DFT results

adsorbed rhodium cluster of 3 atoms on single-layer WS2, without surface reaction by DFT-PBEsol (remark: the same calculation in r2SCAN+rVV10 missed its lab check) -> energy of the heaped or upright form less the flat-lying form 0.80 eV
wurtzite AlN, aluminum vacancy defect, charge 0, spin 3/2, about C3v symmetry, nucleus: Al with 4 N at 1.87 to 1.89 Å, 1.88 Å from the atom with the most spin, mean of 3 alike by DD-PBE0 on HSE06 geometries -> quadrupole coupling eQVzz/h of ²⁷Al 2.83 MHz, net spin on the atom (in its Voronoi cell) 0.003 electrons
monoclinic (P21/c) Hf0.5Zr0.5O2 with Al on 3.12% of the cation sites and F on 1.56% of the anion sites, stress-free, one quasi-random Zr16Hf15AlO63F cell by r2SCAN+rVV10 -> mean Born effective charge of Al 3.41 e, mean Born effective charge of Hf 5.15 e, mean Born effective charge of Zr 5.23 e, mean Born effective charge of O -2.59 e, mean Born effective charge of F -1.49 e
gaseous WO2(OtBu), name: (tert-butoxo)dioxotungsten by ωB97M-V//ωB97X-D3(BJ) (remark: not checked against measurements) -> adiabatic ionization energy 8.56 eV
amorphous Ga-Zn oxide (Ga:Zn = 1:1), Zn atom (neighbours O at 2.03, 2.03, 2.03 and 2.18 Å; H at 1.81 Å; nearest metal Ga at 3.03 Å; 1.81 Å from the defect) at interstitial H (charge 0; as H on metal; nearest metals Zn at 1.7 Å, Zn at 1.8 Å, Ga at 3.2 Å, Ga at 3.3 Å and Ga at 3.3 Å) by DFT (r2SCAN) (remark: a learned potential made the glass; the structure isn't a minimum in HSE06; this form is never the stable one in HSE06) -> net s spin on the atom (in its PAW sphere) 0.002 electrons, net p spin on the atom (in its PAW sphere) 0.013 electrons, net d spin on the atom (in its PAW sphere) 0.043 electrons
amorphous SiO2 film surface with an areal OH density of 4.1/nm², reaction O-H* + MoOCl4 → O-MoOCl3* + HCl at a full inhibitor layer of ethanol (bound by EtOH + OH* → C2H5O* + H2O; 3.4 per nm²), less one molecule per cell,, 1.45 nm² surface unit cell, gas-phase pressure of 10 Pa by transition-state theory on ωB97M-V//r2SCAN+rVV10 (remark: not checked against measurements; an unconfirmed saddle; one patch of a glass that a learned potential made; the slab has a lower form; with estimated vibrations) -> Arrhenius activation energy of the reaction from the adsorbed state (400 °C) 1.02 eV, log10 of the rate constant of the reaction from the adsorbed state in s⁻¹ (400 °C) 5.6, log10 of the reverse rate constant in s⁻¹ (400 °C) 9.2, log10 of the reaction probability per collision (400 °C) -4.7
Si(100)-(2×1), with one H on each dimer atom, etch step H(g) → H (on its neighbour Ge), with the surface's Si-Ge parted (the first reaction of H• near the Si-Ge back bond of (*Ge)2(*SiH)SiH; Ge in place of two of the site's Si neighbours), 1.18 nm² cell by RPBE//r2SCAN+rVV10 (remark: not checked against measurements) -> reaction energy (from the separated reactants to the product) -0.76 eV
gas-phase electron-impact dissociative ionization Ni(NH3) + e⁻ → NH3⁺ + Ni + 2e⁻ by PBE0-D3(BJ)//ωB97X-D3(BJ) (remark: not checked against measurements; a ground state's spin is unsure) -> thermochemical threshold energy at 0 K 10.70 eV
reaction TaH2Cp2* → TaH2(Cp)* + (Cp)* on Si-terminated TaSi2(10-12) by rev-vdW-DF2 (remark: this method puts whole depositions too far uphill; the surface itself rearranges) -> reaction energy (each species adsorbed separately) -0.77 eV
bare (0001) face of ruthenium, reaction Hf(NMe2)4 → Hf(NMe2)3* + NMe2* (Hf(NMe2)4 = tetrakis(dimethylamido)hafnium) at a full inhibitor layer of hexamethyldisilazane (bound by SiMe3(NHSiMe3) → Si2C6H18N* + ½ H2; 1.9 per nm²), 1.57 nm² of surface per supercell by r2SCAN+rVV10 (remark: an unconfirmed saddle; the inhibitors move aside, over an unknown barrier) -> Bader charge of the reacting Ru atom at the transition state 0.20 e, Bader charge of the reacting Hf atom at the transition state 2.32 e, Bader charge of the reacting N atom at the transition state -1.13 e
bare anatase-phase TiO2 (101) substrate, surface O atom (bonded to 2 Ti; level with the surface's top heavy atom; one of 6 alike) by r2SCAN on r2SCAN+rVV10 geometries -> Bader charge of O (ground state) -1.02 e, Bader charge of O (with the core hole, counting its charge) -0.66 e
amorphous In-Ga-Zn oxide (In:Ga:Zn = 1:1:2), O atom (neighbours Ga at 1.89 Å (which has 4 O), Zn at 1.98 Å (4 O), In at 2.03 Å (4 O)), defect-free, quenched sample 4, 1 eV broadening, energy scale calibrated to ZnO's measured peak by r2SCAN with half a core hole (remark: such values missed their lab check; a learned potential made the glass) -> onset of the O K-edge absorption (where the cross-section reaches 0.25 Mb) 531.27 eV, centroid of the O K-edge absorption (over 528 to 548 eV) 538.68 eV, peak energy of the O K-edge absorption (1st of 4 peaks) 536.0 eV, peak energy of the O K-edge absorption (2nd of 4 peaks) 537.9 eV, peak energy of the O K-edge absorption (3rd of 4 peaks) 542.1 eV, peak energy of the O K-edge absorption (4th of 4 peaks) 546.4 eV
wet-etch reaction in which HF in water breaks the Si-Si bond of silicon modeled as a SiH2(SiH3)-SiH3 cluster, no further explicit waters, etchant at 1 mol/L, direct path with no adduct by ωB97M-V/C-PCM//B3LYP-D4 (remark: this method missed its lab check) -> Gibbs energy of the reactant complex relative to the separated reactants (25 °C) 22.2 kJ/mol, Gibbs energy of the transition state relative to the separated reactants (Si-F forms, Si-Si breaks and H transfer, 25 °C) 191.1 kJ/mol, Gibbs energy of the product complex relative to the separated reactants (25 °C) -79.8 kJ/mol
non-crystalline In–Ga–Zn oxide with [In]:[Ga]:[Zn] = 10:1:1, O atom (bonded to 2 In and 1 Zn; 3.11 Å from the defect) at interstitial H (charge +1; as a hydroxyl; nearest metals In at 2.5 Å, In at 2.7 Å, Zn at 2.7 Å, In at 2.9 Å and In at 3.1 Å) by HSE06 on r2SCAN geometries (remark: such values missed their lab check; a learned potential made the glass) -> quadrupole coupling C_Q of ¹⁷O 5.26 MHz
amorphous Al2O3 surface model (OH coverage = 7.2 nm⁻²), band of the symmetric Al-O stretch of OH bonded to two Al (mixed with the skeletal bend at Al bonded to five O; one mode per cell), computational cell 1.1 nm² in area by r2SCAN+rVV10 (remark: one small patch, and a learned potential made the glass) -> mean length of the stretching bonds 1.833 Å, Cartesian force constant between the bond's two atoms (along the bond) 9.9 eV/Å²
HfO2 (Pca21), interstitial Pd by r2SCAN with HSE06 band edges (remark: a lower state may be missing; less sure for a partly filled d or f shell; an unsure finite-size correction; the host's gap may be too narrow) -> transition level above valence band (+4/+2) 1.21 eV, transition level below conduction band (+4/+2) 4.87 eV
gas-phase reaction Mo(CH2CHCHCH2)3 → Mo(CH2CHCHCH2)2 + CH2CHCHCH2 by r2SCAN+rVV10//PBE0-D3(BJ) (remark: not checked against measurements; a ground state's spin is unsure) -> reaction enthalpy at 298 K 166.6 kJ/mol
conversion of adsorbed Rh(CH2CHCH2)2 and adsorbed oxygen into adsorbed Rh(CH2CHCH2) and adsorbed CH2CH(CH2)O on Rh(211) by harmonic transition-state theory on optB88-vdW//rev-vdW-DF2 (remark: the same calculation in rev-vdW-DF2 missed its lab check on barriers; the path may rise further; a much lower path may exist; only an estimate, as no saddle converged) -> log10 of the forward rate constant in s⁻¹ (200 °C, per site at unit coverages) -13.2, log10 of the forward rate constant in s⁻¹ (300 °C, per site at unit coverages) -8.6, log10 of the forward rate constant in s⁻¹ (400 °C, per site at unit coverages) -5.4, log10 of the backward rate constant in s⁻¹ (300 °C, per site at unit coverages) -0.3
a-InGaZnO4, O atom (neighbours Ga at 1.82 Å (which has 4 O), Zn at 1.92 Å (4 O), Zn at 2.01 Å (4 O); 3.04 Å from the defect) at an O vacancy holding two H (charge 0; as two H on metals; the missing O was bonded to 1 Ga and 3 Zn; nearest metals Zn at 1.7 Å, Zn at 1.9 Å, Zn at 2.5 Å, Ga at 3.1 Å and In at 3.4 Å) by LAK ΔSCF on r2SCAN geometries (remark: not checked against measurements; a learned potential made the glass) -> core-level O 1s binding-energy shift (relative to its element's mean in the defect-free film) -0.39 eV
tetragonal Hf1 Si1 Te1 (P4/nmm), crystal structure from r2SCAN by DFT-PBEsol (remark: without dispersion, so weakly bound layers or chains may lie too far apart) -> ballistic conductance per area (across the (001) plane) 0.0680 ×10¹⁵ S/m², ballistic conductance per area (across the (100) plane) 0.334 ×10¹⁵ S/m², ballistic conductance per area (across the (110) plane) 0.318 ×10¹⁵ S/m², ballistic conductance per area (across the (101) plane) 0.317 ×10¹⁵ S/m², ballistic conductance per area (across the (111) plane) 0.309 ×10¹⁵ S/m²
gaseous CaI, name: calcium monoiodide by ωB97M-V//ωB97X-D3(BJ) (remark: not checked against measurements; probably a little low, as the bonds to iodine come out too short) -> vertical electron affinity 1.25 eV, anion vertical detachment energy 1.34 eV
organosilicate glass (SiCOH) with one methyl group to each Si (modelled as Si22C22O33H66), reaction Si-CH3 + H2 → Si-H + CH4 of one molecule with one Si-CH3 bond, lowest found in a search over such bonds by PBE0-D3(BJ) on r2SCAN+rVV10 geometries (remark: barely checked against measurements; the glass is a bond-switching model; probably about 0.2 eV too low, to judge by coupled cluster on molecules) -> transition-state energy (relative to the free gas and the empty glass) 2.81 eV
the gas-phase reaction Ru(C2H5)Cp(CO) + Si(OOH)(OSiH3)3 → RuH(OOSi(OSiH3)3)(C2H5)Cp(CO), second reactant: a molecular model of a hydroperoxide; surface modeled: silica by PBE0-D3(BJ)//ωB97X-D3(BJ) (remark: not checked against measurements) -> activation enthalpy at 298 K (from separated reactants, singlet path) 49.8 kJ/mol
orthorhombic Si2 Ti1 (Fddd), ruthenium hopping between interstitial positions, lattice parameters a < b < c by PBEsol on r2SCAN geometries (remark: not checked against measurements) -> migration barrier (along [110]) 0.36 eV, migration barrier (in all three dimensions) 0.45 eV, solution energy at the highest saddle (against bulk Ru) 3.02 eV